crystal, symmetry, system, functional, remark, result
Mg2C3, Pnnm, "(100) surface, 13.2 Å film", PET-OMat-S (machine-learned potential), -, surface energy per unit area 1.26 J m-2
Ba3MoO6, C2/m, -, HISS, -, electron effective mass 0.80 m0
In5AlP4As2, Pm, "Hg substituting for Al, 1 in 4", PBEsol+D3(BJ), doubtful: it includes the strain energy of another functional's geometry, ΔE_sub 1.50 eV
Co2FeNi2Pt5, #123, "(110) face, slab thickness = 3.8 Å", DFT (PBEsol), -, net magnetic moment μ 1.09 μB/atom
Y4SeS3Te2, C2, -, PET-OMAD-S (machine-learned potential), -, V/N 29.5 Å³/atom
BaCaZn, #12, "(010) face, slab thickness = 6.7 Å", DFT (r2SCAN), -, surface energy per unit area 0.45 J m-2
BrH3S, #160, -, r2SCAN+D3(BJ), -, cell parameter a 5.544 Å; c 8.434 Å
AuBi2Y, #123, "neutral bismuth vacancy, calculated in a cell of 32 atoms", r2SCAN+rVV10, -, electronic DOS in a window of about ±0.4 eV centered on the Fermi energy 0.428 states/eV per atom
Al12As23Ga9GeIn3, #8, -, hybrid DFT (HSE06), doubtful, calculated widest gap in the density of states around EF 1.331 eV
CuInS3Sr, #11, "(010) face, slab thickness = 7.8 Å", DFT (r2SCAN), -, IP 4.96 eV
MgIrP, P31m, -, DFT (r2SCAN), -, electronic DOS in a window of about ±0.4 eV centered on the Fermi energy 0.226 states/eV per atom
Hf6Fe5Ni, Immm, -, SevenNet-0 (machine-learned potential), doubtful: it relaxed to a cell whose proportions differ from the given one's by over 8%, formation energy per atom -0.41 eV atom⁻¹
Bi2IrLiO6, #146, "neutral oxygen vacancy (next to 1 Ir), calculated in a cell of 30 atoms", r2SCAN-L, -, electronic DOS in a window of about ±0.4 eV centered on the Fermi energy 0.447 states/eV per atom
cristobalite-type GeO2, #92, "(100) face, slab thickness = 12.5 Å", DFT (LDA), -, electron affinity (EA) 5.21 eV
GeMoSi3W, #63, "(010) face, slab thickness = 11.9 Å", HISS, -, electronic DOS in a window of about ±0.2 eV centered on the Fermi energy 0.159 states/eV per atom
hexagonal NbSi2, -, "(11-20) face, slab thickness = 4.0 Å", DFT (r2SCAN), -, surface energy per unit area 2.10 J m-2